Formula & Case & Theory & Remark & Result \\
\hline
gaseous Ni(OAc)2 & name: bis(acetato)nickel & binary-encounter-Bethe (BEB) theory on G0W0 levels//ωB97X-D3(BJ) & not checked against measurements; a ground state's spin is unsure & total electron-impact ionization cross section at 12 eV 0.226 Å²; total electron-impact ionization cross section at 15 eV 1.41 Å²; total electron-impact ionization cross section at 20 eV 4.65 Å²; total electron-impact ionization cross section at 30 eV 10.1 Å²; total electron-impact ionization cross section at 50 eV 15.6 Å²; total electron-impact ionization cross section at 70 eV 17.6 Å² \\
Co at the Σ9 (221)[1-10] symmetric tilt grain boundary in fcc Rh & substituting for Rh, 2.31 solute atoms per nm² & r2SCAN + Landauer transport & this method missed its lab check on pure metals' clean boundaries; the functionals differ widely on the added resistance; what a magnetic solute adds depends strongly on the functional; may not be converged & specific resistance added to the clean boundary's 0.040 fΩ m²; specific resistance 0.444 fΩ m²; mean electron reflection probability 50.1 %; Landauer conductance per area 1.126 ×10¹⁵ S/m² \\
4H-carborundum & Si on the C site neighboring substitutional Mg on the Si site, on the hexagonal site of Si and the quasi-cubic site of C, net spin 1 μB at charge +1 and 0 μB at charge 0, in a metastable form at charge 0 & HISS & it has rearranged away from the named sites; one charge is never the lowest (negative U) & mass-weighted displacement ΔQ between the charge states (+1/0) 3.68 amu^½ Å; largest displacement of an atom between the charge states (+1/0) 0.51 Å \\
clean GaN(10-10) & surface Ga atom (bonded to 3 N, and to O of the adsorbate; 0.1 Å below the adsorbate-free surface's top heavy atom) beside reacted AlMe2(OiPr) (split into C4H10AlO (on Ga and N) and CH3 (on Ga)), coverage 1.01 per nm² & HSE06 ΔSCF on r2SCAN+rVV10 geometries & its lab check passed, but had no case like this; other products may be lower & core-level Ga 2p3/2 binding-energy shift (relative to the substrate's own line) 0.34 eV \\